Simulation summary

rhombohedral BrCa2N(0001) (space group R-3m), top layer half a plane of Br, then Ca, from the bulk band edges
functional: hybrid DFT (HSE06)
ionisation energy: 6.23 eV

orthorhombic IrSSb(100) (space group Pca21), top layer SbS, then Ir, from the bulk band edges
functional: hybrid DFT (HSE06)
ionisation energy: 5.86 eV

CaSn2O5 (space group P-1), (001) surface, ending in O over Sn, from the bulk band edges
functional: hybrid DFT (HSE06)
ionisation energy: 8.74 eV

rhombohedral PbSnTe2(10-14) (space group R3m), top layer Te, then Sn, from the bulk band edges
functional: r2SCAN+rVV10
ionisation energy: 4.96 eV

triclinic B2FeMnO6(11-1) (space group P-1), top layer 2 O, then MnFeB2O2, from the bulk band edges
functional: hybrid DFT (HSE06)
ionisation energy: 7.66 eV

anti-bixbyite Mg3P2(111), top layer 3 Mg, then 3 Mg and 3 Mg, from the bulk band edges
functional: DFT (r2SCAN)
ionisation energy: 4.42 eV

monoclinic MnO6V2(110) (space group C2/c), top layer O (out of VO), then V (out of VO) and 2 O, from the bulk band edges
functional: r2SCAN+U
ionisation energy: 7.60 eV

monoclinic CuLaSeTe(112) (space group P21/c), top layer Te (out of La2CuTeSe), then La2CuSe (out of La2CuTeSe) and Se, from the bulk band edges
functional: r2SCAN+rVV10
ionisation energy: 4.84 eV

cubic Al5Lu3O12(100) (space group Ia-3d), top layer half a plane of LuAl, then 2 O, from the bulk band edges
functional: hybrid DFT (HSE06)
ionisation energy: 7.79 eV

monoclinic F2FeN(401) (space group C2/m), top layer F, then Fe, from the bulk band edges
functional: r2SCAN+U+rVV10
ionisation energy: 6.57 eV

trigonal La2S2Te(0001) (space group P-3m1), top layer S, then La, from the bulk band edges
functional: hybrid DFT (HSE06)
ionisation energy: 6.09 eV

orthorhombic CuS2Y(001) (space group P212121), top layer S, then YCu, from the bulk band edges
functional: DFT (r2SCAN)
ionisation energy: 5.66 eV

SrLa2Ta2N6 (space group I4/mmm), (001) surface, ending in half a plane of Sr over 2 N, from the bulk band edges
functional: DFT (r2SCAN)
remark: The ionisation energy lies outside the usual range, so it may be wrong
ionisation energy: 1.24 eV

Ba3VO5 (space group I4/mcm), (110) surface, ending in Ba over Ba2O2, from the bulk band edges
functional: hybrid DFT (HSE06)
ionisation energy: 4.72 eV

cubic CaF6Ti(100) (space group Fm-3m), top layer F, then CaTiF4, from the bulk band edges
functional: DFT (r2SCAN)
ionisation energy: 9.93 eV

orthorhombic Ag2CdSe2SiTe2(101) (space group Fmm2), top layer 2 Te, then Se, from the bulk band edges
functional: hybrid DFT (HSE06)
ionisation energy: 5.53 eV